| compound | symmetry | theory | result |
|---|---|---|---|
| LaY₂In₉ | P4/mmm | r2SCAN | closest In–In contact distance 3.25 Å; nearest-neighbour Y–In distance 3.25 Å; nearest-neighbour La–In distance 3.30 Å |
| CaPr₂B₁₀O₁₉ | C2 | r2SCAN | nearest-neighbour B–O distance 1.34 Å; nearest-neighbour Pr–O distance 2.28 Å; nearest-neighbour Ca–O distance 2.34 Å |
| Mg₁₄AlSb | Amm2 | r2SCAN | nearest-neighbour Mg–Al distance 3.10 Å; closest Mg–Mg contact distance 3.12 Å; nearest-neighbour Mg–Sb distance 3.13 Å |
| Nb₅Ru | P4/mmm | r2SCAN | nearest-neighbour Nb–Ru distance 2.78 Å; closest Nb–Nb contact distance 2.83 Å |
| Y2MgSn9 | P4/mmm | r2SCAN | nearest-neighbour Mg–Sn distance 3.27 Å; closest Sn–Sn contact distance 3.27 Å; nearest-neighbour Y–Sn distance 3.27 Å |
| Rb₂NaNbTe₄ | I-42m | r2SCAN+rVV10 | nearest-neighbour Nb–Te distance 2.63 Å; nearest-neighbour Na–Te distance 3.13 Å; nearest-neighbour Rb–Te distance 3.62 Å |
| Cs₃Sc₂NpSe₆ | C2/m | r2SCAN+rVV10 | nearest-neighbour Sc–Se distance 2.76 Å; nearest-neighbour Np–Se distance 2.92 Å; nearest-neighbour Cs–Se distance 3.47 Å |
| Ag₆Ga | R-3 | r2SCAN | nearest-neighbour Ag–Ga distance 2.71 Å |
| Rb2NpI4Br2 | C2/m | r2SCAN+rVV10 | nearest-neighbour Np–Br distance 2.74 Å; nearest-neighbour Np–I distance 3.00 Å; nearest-neighbour Rb–Br distance 3.47 Å |
| Hf₂NbCo | P4/mmm | r2SCAN | nearest-neighbour Hf–Co distance 2.74 Å; nearest-neighbour Hf–Nb distance 3.01 Å |
| HfMnGe₂ | Pbam | r2SCAN | closest Ge–Ge contact distance 2.47 Å; nearest-neighbour Mn–Ge distance 2.47 Å; nearest-neighbour Hf–Ge distance 2.74 Å |
| BaSc₂Bi₂S | P4/mmm | r2SCAN+rVV10 | nearest-neighbour Sc–S distance 2.45 Å; nearest-neighbour Sc–Bi distance 3.11 Å; nearest-neighbour Ba–S distance 3.59 Å |
| K2C2O4 | Pbam | r2SCAN | nearest-neighbour C–O distance 1.25 Å; nearest-neighbour K–O distance 2.79 Å |
| Ba₂LaTeO₆ | I4/m | r2SCAN | nearest-neighbour Te–O distance 2.07 Å; nearest-neighbour La–O distance 2.35 Å; nearest-neighbour Ba–O distance 2.80 Å |
| Y₂PdSn | P2₁/m | r2SCAN | nearest-neighbour Pd–Sn distance 2.90 Å; nearest-neighbour Y–Pd distance 2.96 Å |
| SmYS₂Cl₂ | Pmm2 | r2SCAN+rVV10 | nearest-neighbour Y–Cl distance 2.68 Å; nearest-neighbour Sm–Cl distance 2.72 Å; nearest-neighbour Y–S distance 2.73 Å; nearest-neighbour Sm–S distance 2.75 Å |
| Nb₃PSe₃ | P6₃/m | r2SCAN | nearest-neighbour Nb–P distance 2.55 Å; nearest-neighbour Nb–Se distance 2.58 Å |
| Cs₃Ag₂NpBr₉ | P-3m1 | r2SCAN+U | nearest-neighbour Ag–Br distance 2.72 Å; nearest-neighbour Np–Br distance 2.78 Å; nearest-neighbour Cs–Br distance 3.69 Å |
| Sr₃Zn | P4/mmm | r2SCAN | nearest-neighbour Sr–Zn distance 3.39 Å; closest Sr–Sr contact distance 3.72 Å |
| ordered Ta₁.₅Nb₀.₅S₃ | P6₃22 | r2SCAN | nearest-neighbour Ta–S distance 2.47 Å; nearest-neighbour Nb–S distance 2.52 Å |
| EuGd₄N₅ | I4/mmm | r2SCAN | nearest-neighbour Gd–N distance 2.45 Å; nearest-neighbour Eu–N distance 2.50 Å |
| MnTa2O6 | P2/c | r2SCAN+U | nearest-neighbour Ta–O distance 1.84 Å; nearest-neighbour Mn–O distance 2.10 Å |
| ZnBeS2 | Pmc21 | r2SCAN | nearest-neighbour Be–S distance 2.11 Å; nearest-neighbour Zn–S distance 2.31 Å |
| RhGeSbO6 | P-31c | r2SCAN | nearest-neighbour Ge–O distance 1.89 Å; nearest-neighbour Sb–O distance 1.98 Å; nearest-neighbour Rh–O distance 2.08 Å |